First-principles data

gaseous Hf(OMe)4(NMe3)⁺, doublet, in loosely held pieces, cation of: tetramethoxo(trimethylamine)hafnium
functional: ωB97X-D3(BJ)
net atomic charge of hafnium in the Hirshfeld scheme: 0.87 e
integrated spin density on the Hf atom (Hirshfeld partitioning): 0.01

gaseous Hf(NHMe)(NMe2)3⁺, doublet, cation of: tris(dimethylamido)(methylamido)hafnium
functional: ωB97X-D3(BJ)
net atomic charge of hafnium in the Hirshfeld scheme: 0.74 e
Hirshfeld fragment charge, NHMe: -0.08 e
lowest net charge (Hirshfeld) on an individual dimethylamide ligand: -0.03 e
maximum dimethylamido ligand charge (Hirshfeld): 0.40 e
integrated spin density on the Hf atom (Hirshfeld partitioning): 0.00
Hirshfeld spin population on the methylamido ligand: 0.01